Computed values

Compound  System  Theory  Remark  Core-level I 3d5/2 binding energy (from the vacuum level of the adsorbate-free surface, calibrated to one measured line) [eV]
chlorine-passivated Si$_{0.5}$Ge$_{0.5}$(100)-2×1 surface (one Cl on each dimer atom)  I atom (in H2ISi; bonded to Si) of reacted SiH2I2 (split into ClH2ISi (with Cl from the slab, with no bond to the surface) and I (on Ge)), surface coverage 0.82 nm⁻²  HSE06 ΔSCF on r2SCAN+rVV10 geometries  its lab check passed, but had no case like this; one random arrangement of the alloy; other products may be lower  625.72
unfunctionalized (10$\bar{1}$0) face of ZnO in the wurtzite structure  I atom (in H2ISi; bonded to Si, and to Zn of the surface) of reacted SiH2I2 (split into H2ISi (on O and Zn) and I (on Zn)), surface coverage 0.75 nm⁻²  r2SCAN ΔSCF on r2SCAN+rVV10 geometries  its lab check passed, but had no case like this; other products may be lower  625.83
bare monoclinic ZrO2(-111)  I atom (in I3Ti; bonded to Ti) of reacted TiI4 (split into I3Ti (on O and Zr) and I (on Zr)), coverage 0.75 per nm²  r2SCAN ΔSCF on r2SCAN+rVV10 geometries  its lab check passed, but had no case like this; other products may be lower  623.91
hydroxylated m-HfO$_2$($\bar{1}$11) slab with 2.3 singly coordinated and 2.3 bridge-bonded OH groups per nm² of surface  I atom (bonded to Si; one of 2 alike) of intact adsorbed SiI4, surface coverage 0.76 nm⁻²  HSE06 ΔSCF on r2SCAN+rVV10 geometries  its lab check passed, but had no case like this; partly dissociated, with a bond stretched by over 18%; at best metastable, as a reacted form is lower  624.95